formula; space group; case; theory; result
TaN (tantalum nitride); #189; B_i center, alternative low-energy site, B kicks out a host N atom and occupies its site, coordinated by 5 Ta and 1 N, 0.06 Å from the nearest ideal N position, with host N displaced off-lattice; DFT-r2SCAN; "shortest boron-tantalum distance 2.09 Å; shortest boron-nitrogen distance 2.38 Å"
Ta2AlC (tantalum aluminum carbide); #194; B_i center, most stable site, B replaces C and kicks it off its lattice site, B bonded to 6 Ta, displaced C off-lattice; DFT-r2SCAN; "shortest boron-tantalum distance 2.19 Å; off-centre distance of boron from the closest ideal carbon site (vacated) 0.03 Å"